We ran PBE on matlockite-type BaFBr and found that its ε_s is 10.

We ran PBEsol on anatase titanium dioxide and found that its ε_s is 49. As measured, it has a static permittivity of 31 (anatase, 298 K, at 1 MHz).

When Mg₃P₂ (magnesium phosphide) (P-3m1) is calculated with PBEsol, the ε_s is 21.